Simulation summary

| crystal | case | method | remark | result |
|---|---|---|---|---|
| reaction NiCp2* → Ni(Cp)* + (Cp)* on Ni/Si-terminated NiSi(111) precovered with 5.2 Cl per nm² | 1.54 nm² cell | rev-vdW-DF2 | this method missed its lab check on clean surfaces' barriers; the layer rearranges into a higher form than its reference, and a lower one may exist; the search may have missed a lower arrangement of the layer; DFT didn't follow the whole path | barrier height from the adsorbed reactant to the transition state 1.50 eV |
| Al(N(CH3)2)2(EtCp)* → Al(N(CH3)2)2* + (EtCp)* over RuAl(110), Al/Ru termination | - | rev-vdW-DF2 | this method missed its lab check; an adsorbate's ring lies on the surface, and has nearly left its metal | barrier height from the adsorbed reactant to the transition state 0.77 eV |
| decomposition of surface-bound MoO2Cl2 to surface-bound MoO2Cl and Cl on Mo(321) with 5.4 coadsorbed Al atoms per nm² | 1.11 nm² cell | RPBE//rev-vdW-DF2 | it may split as it lands | barrier height from the adsorbed reactant to the transition state 0.47 eV |
| SiH3Cl* → SiH2Cl* + H* on Si-terminated IrSi(011) (b < a < c) with 7.6 Si nm⁻² preadsorbed | 1.57 nm² cell | rev-vdW-DF2 | this method missed its lab check on clean surfaces' barriers | barrier height from the adsorbed reactant to the transition state 0.21 eV; reverse barrier height, E_b,rev, from products at infinite separation on the surface 1.14 eV; energy of the activated complex relative to the reactant in the gas phase -0.18 eV; transition-state energy relative to that on the clean surface, both referenced to the gas phase 0.22 eV |
| CH3NH2* dissociating to CH2NH2* + H* on Al/Cu-terminated θ-CuAl2(101) | - | optB88-vdW//rev-vdW-DF2 | the same calculation in rev-vdW-DF2 missed its lab check | barrier height from the adsorbed reactant to the transition state 1.73 eV; energy of the activated complex relative to the reactant in the gas phase 0.67 eV |
| dissociation of adsorbed Al(N(CH3)3) into adsorbed Al and adsorbed N(CH3)3 on the Al-terminated Ni2Al3(10-11) surface | - | r2SCAN+rVV10//rev-vdW-DF2 | the same calculation in rev-vdW-DF2 missed its lab check | barrier height from the adsorbed reactant to the transition state 0.83 eV |
| bond cleavage in HCOOH* yielding CHOH* and O* on the (211) facet of Rh after preadsorption of 1.7 C5H4Et per nm² | 1.78 nm² cell | RPBE//rev-vdW-DF2 | - | barrier height from the adsorbed reactant to the transition state 1.11 eV; reverse barrier height, E_b,rev, from products at infinite separation on the surface 1.42 eV |
| the reaction CH3CH(CH3)OH* → CH3CH(CH2)OH* + H* on Ir(111) precovered with 2.9 PF3 per nm² | 1.03 nm² cell | RPBE//rev-vdW-DF2 | - | barrier height from the adsorbed reactant to the transition state 1.08 eV; transition-state energy relative to that on the clean surface, both referenced to the gas phase 0.22 eV |
| the reaction MoF5* → MoF4* + F* on Si-terminated Mo3Si(110) precovered with 7.4 Cl per nm² | 1.35 nm² cell | optB88-vdW//rev-vdW-DF2 | the same calculation in rev-vdW-DF2 missed its lab check on clean surfaces' barriers; the layer rearranges into a higher form than its reference, and a lower one may exist; it may split as it lands; the saddle has no imaginary mode on a rigid slab | barrier height from the adsorbed reactant to the transition state 0.57 eV |
| the reaction CoCp(CO)2* → CoCp(CO)* + CO* on Si-terminated CoSi2(111) precovered with 16.1 Si per nm² | 1.49 nm² cell | r2SCAN+rVV10//rev-vdW-DF2 | the same calculation in rev-vdW-DF2 missed its lab check on clean surfaces' barriers | barrier height from the adsorbed reactant to the transition state 0.96 eV; energy of the activated complex relative to the reactant in the gas phase -0.15 eV; transition-state energy relative to that on the clean surface, both referenced to the gas phase 0.52 eV |
| elementary step TaBr5* → TaBr4* + Br* on the Si termination of TaSi2(10-12) at 6.5 nm⁻² I precoverage | 1.53 nm² cell | RPBE//rev-vdW-DF2 | the surface itself rearranges; an adsorbed state may be short-lived; the layer rearranges into a higher form than its reference, and a lower one may exist; the search may have missed a lower arrangement of the layer; only an estimate, as no saddle converged; the reactant is unbound in this method, so this means little | barrier height from the adsorbed reactant to the transition state 1.86 eV |
| CH2CCHCCH2* dissociating to CH2CCHCCH* + H* on Al/Cu-terminated η2-CuAl(001) (b < c < a) | - | optB88-vdW//rev-vdW-DF2 | the same calculation in rev-vdW-DF2 missed its lab check | barrier height from the adsorbed reactant to the transition state 1.43 eV |
| reaction Mo((CH3)3CN)2(N(CH3)2)2* → Mo((CH3)3CN)(N(CH3)2)2* + (CH3)3CN* on Mo/Si-terminated tetragonal MoSi2(110) | - | r2SCAN+rVV10//rev-vdW-DF2 | the same calculation in rev-vdW-DF2 missed its lab check | barrier height from the adsorbed reactant to the transition state 0.45 eV; energy of the activated complex relative to the reactant in the gas phase -2.85 eV |
| dissociation of adsorbed SiH3CH3 into SiH2CH3* and H* on Si-terminated NiSi2(111) bearing 5.2 CH3 per nm² | 1.15 nm² cell | RPBE//rev-vdW-DF2 | the reactant is unbound in this method, so this means little | barrier height from the adsorbed reactant to the transition state 1.22 eV |
| decomposition of H2O* into OH* and H* over Ru(0001) with MeCp preadsorbed at 1.9 × 10¹⁴ cm⁻² | 1.59 nm² cell | optB88-vdW//rev-vdW-DF2 | the same calculation in rev-vdW-DF2 missed its lab check on clean surfaces' barriers | barrier height from the adsorbed reactant to the transition state 0.68 eV; reverse barrier height, E_b,rev, from products at infinite separation on the surface 1.30 eV |
| SiH2Cl2* → SiH2Cl* + Cl* over Si-terminated tetragonal WSi2(112) in the presence of 4.8 CH3 per nm² | 1.24 nm² cell | RPBE//rev-vdW-DF2 | the barrier may be too high, as the path starts above the reactants' lowest state; the layer rearranges into a higher form than its reference, and a lower one may exist; the reactant is unbound in this method, so this means little | barrier height from the adsorbed reactant to the transition state 2.42 eV |
| CH3CH(CH3)O* → CH3CHCH3* + O* on N/Ti-terminated TiN(100) | - | RPBE//rev-vdW-DF2 | - | barrier height from the adsorbed reactant to the transition state 1.56 eV |
| the reaction Hf(NH2)F2* → HfF2* + NH2* on Hf/N-terminated HfN(100) | - | optB88-vdW//rev-vdW-DF2 | the same calculation in rev-vdW-DF2 missed its lab check | barrier height from the adsorbed reactant to the transition state 1.03 eV |
| the reaction CH3C(CH)O* → CH3CCH* + O* on Al-terminated NiAl(100) | - | r2SCAN+rVV10//rev-vdW-DF2 | the same calculation in rev-vdW-DF2 missed its lab check; the surface itself rearranges | barrier height from the adsorbed reactant to the transition state 0.79 eV |
| decomposition step of surface-bound cyclic CH2CH2CH2CH2CH2CH2 to cyclic CH2CH2CH2CH2CH2CH plus adsorbed H on Pt(111) | - | optB88-vdW//rev-vdW-DF2 | the same calculation in rev-vdW-DF2 missed its lab check | barrier height from the adsorbed reactant to the transition state 0.77 eV; energy of the activated complex relative to the reactant in the gas phase -0.09 eV |
| elementary step SiH3N(CH3)2* → N(CH3)2* + SiH3* on Ti5Si3(0001) with mixed Si/Ti termination | - | optB88-vdW//rev-vdW-DF2 | the same calculation in rev-vdW-DF2 missed its lab check; the program warned about an electronic state; it probably has a faster way to split | barrier height from the adsorbed reactant to the transition state 0.60 eV; energy of the activated complex relative to the reactant in the gas phase -2.37 eV |